Crystal & System & Method & Remark & Core-level In 3d5/2 binding-energy shift (relative to the substrate's own line) [eV] \\
\hline
amorphous InGaZnO4 with 6.9 OH per nm² & surface In atom (bonded to 4 O, and to Cl of the adsorbate; 1.4 Å below the adsorbate-free surface's top heavy atom) beside intact adsorbed Si2Cl6, coverage 0.86 per nm² & HSE06 ΔSCF on r²SCAN+rVV10 geometries & its lab check passed, but had no case like this; one small patch, and a learned potential made the glass; the surface is metastable, as it has a lower form; at best metastable, as a reacted form is lower; a bond of the surface opens & 1.18 \\